Simulation summary

compound  symmetry  system  method  remark  pair binding energy (positive when binding is favorable) [eV]
cubic molybdenum (Mo)  No. 229  O_i–P_Mo defect pair, 108-atom host supercell, defects separated by 2.81 Å, no host atom adjacent to both, 5 molybdenum atoms next to the oxygen  PBEsol on rescaled r2SCAN geometries  not checked against measurements; the interaction reaches far, so further shells and periodic images may matter  0.599
cubic aluminum (Al)  No. 225  interstitial-interstitial B–N complex, 108-site cell, pair separation 4.38 Å, no common host neighbours, B with 6 and N with 4 Al neighbours  RPBE on rescaled r2SCAN geometries  not checked against measurements  -0.030
cubic ruthenium aluminide (RuAl)  No. 221  interstitial N-N pair, CsCl-type structure, 108-site supercell, separation 3.02 Å, 2 shared host neighbours, each N with 2 Al and 4 Ru neighbours  DFT (r2SCAN)  not checked against measurements  -0.195
hexagonal ruthenium (Ru)  No. 194  Mo_Ru-N_i pair, 4.28 Å pair in a 96-site cell, 1 host atom common to both first shells, N–Ru coordination number 6  PBEsol on rescaled r2SCAN geometries  not checked against measurements; may not be converged with the k-mesh  0.005
cubic copper (Cu)  No. 225  Mn_Cu-O_i pair, supercell of 108 sites, pair distance 3.05 Å, 3 shared host neighbours, O with 6 neighbouring Cu  RPBE on rescaled r2SCAN geometries  not checked against measurements  -0.010